rock-salt BiNp; PBE; density ρ 11.17 g/cm3; cohesive energy 3.81 eV per atom; density of states at the Fermi level 1.88 per eV per atom
Sr2GeS4 (P21); r2SCAN+rVV10; density ρ 3.57 g/cm3; energy above the convex hull of competing phases -50 meV/atom; cohesive energy 4.55 eV per atom [measured: Sr2GeS4 (monoclinic, P21/m): density = 3.51 g/cm³]
ScGd$_3$S$_6$ (Pmn2$_1$, orthorhombic); PBE; density ρ 5.55 g/cm3; energy above the convex hull of competing phases 33 meV/atom; cohesive energy 5.38 eV per atom
V$_2$O$_3$F (Imma, orthorhombic); r2SCAN+U; density ρ 4.45 g/cm3 [measured: V2O3F (rutile, P42/mnm): density = 4.57 g/cm³ (X-ray density, X-ray cell)]
Ba2EuNiTa2O9 (P-3m1); r2SCAN+U; density ρ 8.25 g/cm3; energy above the convex hull of competing phases 30 meV/atom
Cr2VO6 (Pna21); r2SCAN+U; density ρ 4.77 g/cm3
K2Sr2CuO2(CO3)2 (Cmce); r2SCAN; density ρ 3.87 g/cm3; energy above the convex hull of competing phases -5 meV/atom; cohesive energy 5.25 eV per atom
SnNi$_4$Mn$_4$As$_3$ (P$\bar{4}$3m, cubic); r2SCAN; density ρ 7.25 g/cm3; cohesive energy 3.97 eV per atom; density of states at the Fermi level 0.34 per eV per atom